{"formula": "AsC2Mn4Sn", "sg": "P-6m2, #187", "xc": "r2SCAN", "remark": "not the ground state; doubtful", "formation energy per atom [eV/atom]": 0.0}
{"formula": "Ag2HgSbTe4", "sg": "I-42m, #121", "xc": "PBEsol", "formation energy per atom [eV/atom]": 0.0}
{"formula": "F6GeW", "sg": "R-3, #148", "xc": "PBEsol", "formation energy per atom [eV/atom]": -2.1}
{"formula": "MoSe10Ta4", "sg": "R3m, #160", "xc": "r2SCAN", "remark": "doubtful: it includes the strain energy of another functional's geometry", "formation energy per atom [eV/atom]": -0.9}
{"formula": "In2SeTe", "sg": "P3m1, #156", "xc": "SevenNet-0+D3(BJ) (machine-learned potential)", "formation energy per atom [eV/atom]": -0.4}
{"formula": "Al2BaCa2Ga2", "sg": "R-3m, #166", "xc": "PET-OMat-S (machine-learned potential)", "formation energy per atom [eV/atom]": -0.3}
{"formula": "Cd5Hg2S4Se3", "sg": "R3m, #160", "xc": "HSE06", "formation energy per atom [eV/atom]": -0.6}
{"formula": "Cu2Ag", "sg": "P63/mmc", "xc": "HSE06", "remark": "doubtful: it includes the strain energy of another functional's geometry", "formation energy per atom [eV/atom]": 0.2}
{"formula": "Al2LaPt2", "sg": "P4/nmm, #129", "xc": "MS-B86bl", "formation energy per atom [eV/atom]": -1.1}
{"formula": "B4PtTi3", "sg": "Pmmm, #47", "xc": "SG4", "formation energy per atom [eV/atom]": -1.1}
{"formula": "AuCr3", "sg": "Pm-3n, #223", "xc": "BEEF-vdW", "formation energy per atom [eV/atom]": 0.4}
{"formula": "Nb2WHfO8", "sg": "Cmmm", "xc": "HSE06", "formation energy per atom [eV/atom]": -2.6}
{"formula": "B2Co3In2", "sg": "Cmmm, #65", "xc": "HSE06", "remark": "doubtful", "formation energy per atom [eV/atom]": 0.0}
{"formula": "Ba2HfS6Sn", "sg": "Pmn21, #31", "xc": "r2SCAN", "formation energy per atom [eV/atom]": -1.7}
{"formula": "AgCu2PSe4", "sg": "P-42m, #111", "xc": "optB88-vdW", "formation energy per atom [eV/atom]": 0.2}
{"formula": "MoS2Se2Te2W2", "sg": "P3m1, #156", "xc": "rev-vdW-DF2", "formation energy per atom [eV/atom]": -0.5}